Sc2O2ClBr (Pmm2) | r2SCAN+D3(BJ) | average volume per atom: 19.3 Å³/atom
strontium palladium zinc phosphide (Sr₂Pd₄ZnP₃) (#115) | r2SCAN | a: 4.300 Å | unit cell dimension c: 9.862 Å
Cu-Sn compound Cu₅Sn (#65), (100) surface, 3.8-Å-thick slab | r2SCAN+SOC (remark: doubtful: it includes the strain energy of another functional's geometry) | surface energy γ: 1.27 J m⁻²
Ti₂Pt₂SSe₇ (#156), neutral vacant Pt site (site 2 of 2), pure-element reservoirs, 36-atom supercell | rVV10 | formation energy: 2.98 eV
La2MnAuN (P4/mmm), Co substituting for Mn, 25% Co | r2SCAN+rVV10 | N(E) within ~0.4 eV of EF: 0.626 states/eV per atom | degree of spin polarisation around EF: -2.25 % | total spin magnetic moment of the cell: 11.43 Bohr magnetons | largest single-site spin moment (m_max): 3.342 Bohr magnetons
Sc-Co-Cu compound Sc₃CoCu₂ (#65), neutral vacant Sc site (14-fold site), pure-element reservoirs, 24-atom supercell | HSE06 (remark: doubtful: it includes the strain energy of another functional's geometry) | formation energy: 2.62 eV
Ca₂Fe₂Ge₂N (010) (#12), 7.9-Å-thick slab | r2SCAN | N(E) within ~0.2 eV of EF: 0.688 states/eV per atom
Y2Sc3AlN6 (C2), neutral Y vacancy (site 1 of 2), 48-atom cell | PBEsol (remark: doubtful) | total spin magnetic moment of the cell: 0.196 Bohr magnetons | largest single-site spin moment (m_max): 0.037 Bohr magnetons
Ir-Sn compound IrSn₂ (#225), Li on the Sn site, 1 out of 16 | TPSS | N(E) within ~0.4 eV of EF: 0.488 states/eV per atom
Sr-Pd-Zn compound Sr₂PdZn₅ (#11), Ni on the Zn site (3-fold site), 1 out of 20 | HSE06 | energy of substitution: 0.70 eV
magnesium cobalt nickel oxide (Mg₆CoNiO₈) (#123) | HSE06 | calculated widest band gap in the vicinity of the Fermi level: 3.101 eV | calculated gap between the highest occupied and lowest unoccupied levels: 3.101 eV | largest single-site spin moment (m_max): 2.711 Bohr magnetons
ordered Sn₀.₅Ge₀.₅Se₂ (#15), atomically thin sheet, 1-layer slab | HSE06+D3 | electron affinity χ: 5.31 eV
ordered Ga₀.₂₅Al₀.₇₅Sb (#25), Te on the Sb site (next to 3 Al and 1 Ga), 1 out of 16 | r2SCAN | a: 4.379 Å | unit-cell parameter b: 8.754 Å | unit cell dimension c: 6.172 Å | mean distance between the dopant and its 4 nearest neighbours: 2.770 Å | relative change in volume per atom: 0.883 %
Ta4Nb3 (R-3m), (0001) surface, 19.8 Å film | HSE06 | vacuum work function: 3.98 eV
strontium iron nitride (Sr₃FeN₃) (#176) | WC | N(E) within ~0.4 eV of EF: 0.343 states/eV per atom | largest single-site spin moment (m_max): 1.659 Bohr magnetons
stannite Cu2ZnSiTe4 (I-42m), S substituting for Te, 1 in 16 | LDA | energy of substitution: -0.76 eV